We ran rev-vdW-DF2//r2SCAN+rVV10 on the etch step (*O)3SiF + HF(g) → (*O)2SiF2 + *OH (HF breaking the Si-O back bond, with a neighbouring group of the surface as the proton's relay) on hydroxylated (101) surface of α-cristobalite SiO2 with 4.9 single silanol groups nm⁻² (1.63 nm² supercell) (remark: not checked against measurements) and found that its E_ads before reaction (negative = bound) is -0.62 eV, its reaction energy ΔE_r from the isolated reactants to the product is 0.35 eV and its ΔE_rxn (separated reactants → product, most favourable site found) is -0.36 eV.
When the reaction SiHOC(CH3)(CHC(CH3)(O))* → acac* + SiH* on Co(0001) (acac: acetylacetonate) is calculated with harmonic transition-state theory on r2SCAN+rVV10//rev-vdW-DF2 (remark: the same calculation in rev-vdW-DF2 missed its lab check on barriers), the log10(k_f/s⁻¹) at 200 °C is 2.8, the log10(k_f/s⁻¹) at 300 °C is 4.5, the log10(k_f/s⁻¹) at 400 °C is 5.7 and the log10 of the reverse rate coefficient in s⁻¹ per surface site at 300 °C, for unit coverages of the reacting species is 6.9.
When C on Si's site next to Si on C's site in 4H-SiC in P63mc (4H polytype, charge 0, Cs symmetry, atom: the defect's C, with 3 C and 1 Si as neighbours) is calculated with r2SCAN meta-GGA, the largest wavenumber from the one-atom partial Hessian (rest of the lattice frozen) is 872 cm⁻¹, the Einstein wavenumber along the intermediate principal axis (all other atoms fixed) is 650 cm⁻¹ and the Einstein-oscillator wavenumber ν̃_E for one atom vibrating along its axis of smallest force constant in an otherwise rigid lattice is 636 cm⁻¹.
When a freestanding 0.94-nm-thick (111)-oriented thin film of Al3Sc (scandium trialuminide) in Pm-3m ([10-1] transport, 4 ML slab, 300 K) is calculated with PBEsol on rescaled r2SCAN geometries (remark: not checked against measurements), the conductance per unit width in the ballistic limit (Fermi energy shifted by -0.2 eV) is 4.74 G₀/nm, the conductance per unit width in the ballistic limit (Fermi energy shifted by -0.1 eV) is 5.48 G₀/nm, the conductance per unit width in the ballistic limit (Fermi energy shifted by +0.1 eV) is 5.45 G₀/nm and the conductance per unit width in the ballistic limit (Fermi energy shifted by +0.2 eV) is 4.82 G₀/nm.
We ran DFT (PBEsol) on C on O's site next to a vacancy of O in monoclinic HfO2 in P21/c (in the lowest form on its migration path) (remark: not checked against measurements) and found that its minimum principal component of the elastic dipole tensor for q = 0 (positive = expansive) is 3.0 eV, its intermediate eigenvalue of the elastic dipole tensor in charge state 0 (positive for lattice expansion) is 4.8 eV and its P_1 in the 0 charge state (elastic dipole principal values ordered P_1 ≥ P_2 ≥ P_3, positive for dilatation of the crystal) is 8.6 eV.
We ran r2SCAN ΔSCF on r2SCAN+rVV10 geometries on a Mg atom (in C5H5Mg; bonded to 5 C, and to 3 Rh of the surface) of reacted MgCp2 (split into C5H5Mg (on Rh) and C5H5 (on Rh)) on bare Rh(111) slab (θ = 1.01 nm⁻²) (remark: not checked against measurements; other products may be lower) and found that its core-level Mg 2p3/2 binding-energy shift (relative to Mg bonded to 10 C in gaseous MgCp2, after adding the adsorbate-free surface's work function) is -2.03 eV, its initial-state part of the Mg 2p3/2 shift (relative to Mg bonded to 10 C in gaseous MgCp2, after adding the adsorbate-free surface's work function) is 0.54 eV and its final-state (screening) part of the Mg 2p3/2 shift (relative to Mg bonded to 10 C in gaseous MgCp2, after adding the adsorbate-free surface's work function) is -2.57 eV.
When gaseous InOBr (name: bromooxoindium) is calculated with binary-encounter-Bethe (BEB) theory on Hartree-Fock orbitals with an ωB97M-V threshold (remark: not checked against measurements), the total cross section for ionization by electron impact at 70 eV is 9.57 Å², the total cross section for ionization by electron impact at 100 eV is 9.37 Å², the total cross section for ionization by electron impact at 200 eV is 7.64 Å², the total cross section for ionization by electron impact at 500 eV is 4.65 Å² and the total cross section for ionization by electron impact at 1000 eV is 2.88 Å².
When the Ge_Si–Zn_Si center in diamond cubic silicon (charge +1, spin 3/2, about C3v symmetry, nucleus: Si with 4 Si at 2.35 to 2.36 Å, 3.82 Å from the atom with the most spin, mean of 3 alike) is calculated with HSE06 hybrid DFT (remark: the ground state is unsure; probably depends on the cell's size; sensitive to the k-mesh; the isotropic part lacks core polarization), the isotropic part of the ²⁹Si hyperfine tensor is 0.05 MHz and the anisotropic HF interaction constant b for ²⁹Si (defined by A∥ = a + 2b) is -1.42 MHz.
We ran a collision-limit estimate on ωB97M-V//PBE0-D3(BJ) on the gas-phase reaction Mo(PhEt)2 → Mo(PhEt) + PhEt (PhEt: ethylbenzene) (remark: not checked against measurements; unsure, as CCSD(T) disagrees) and found that its upper bound on log10(k∞/s⁻¹) at 200 °C is -16.8, its upper bound on log10(k∞/s⁻¹) at 300 °C is -10.2 and its upper bound on log10(k∞/s⁻¹) at 400 °C is -5.6.
When the La adatom on Si-terminated ThSi2-type LaSi2(112) (ideal cut, lowest-energy termination) is calculated with RPBE (remark: the same calculation in r2SCAN missed its lab check on pure metals' adatoms; a lower path may exist; uses lower magnetic states in which it wasn't relaxed; this ideal face wouldn't be stable in equilibrium), the activation energy for migration along [-110] is 2.95 eV and the ΔE_f + ΔE_m for diffusive transport along [-110], stoichiometric crystal at 300 °C is 5.77 eV.
We ran transition-state theory on HSE06-D3(BJ)//r2SCAN+rVV10 with a ωB97M-V cluster correction on the etch step (*N)Si(OH)3 + H2O(g) → *NH + Si(OH)4(g) (H2O breaking the last Si-N back bond; once the site has reacted with 2 H2O) on amorphous Si3N4 with 4.3 NH2 and 4.3 NH per nm² (at the Si that starts bonded to O at 1.62, O at 1.64, O at 1.64 and N at 1.75 Å, whose 1.75 Å bond breaks, 1.16 nm² cell) (remark: r2SCAN+rVV10 missed its lab check on barriers; its edge-sharing tetrahedra may be unusually reactive; one patch of a glass that a learned potential made; one site of one small amorphous model; the surface is metastable, as it has a lower form) and found that its log10 of the reaction rate per free site in s⁻¹ from the gas phase at 1 Torr and 25 °C is -19.0, its log10 of the reaction rate per free site in s⁻¹ from the gas phase at 1 Torr and 250 °C is -10.0, its log10 of the reaction rate per free site in s⁻¹ from the gas phase at 1 Torr and 600 °C is -5.1, its base-10 logarithm of the first-order rate constant in s⁻¹ for reaction of the adsorbed reactant at 25 °C is -15.8, its base-10 logarithm of the first-order rate constant in s⁻¹ for reaction of the adsorbed reactant at 250 °C is -3.9 and its base-10 logarithm of the first-order rate constant in s⁻¹ for reaction of the adsorbed reactant at 600 °C is 2.4.
We ran r2SCAN+rVV10 on rev-vdW-DF2 geometries on an ordered monolayer of the phosphonic acid C18H39O3P (R-PO(OH)2 → RPO3H* + H*, R = octadecyl, H* on a surface anion) on bare monoclinic WO3(001) (3.69 molecules per nm², 2 per cell) (remark: not checked against measurements; protons moved, so the layer isn't quite the equation's product) and found that its monolayer formation energy per molecule from the uncoated substrate and the vapor (negative values favorable) is -3.46 eV.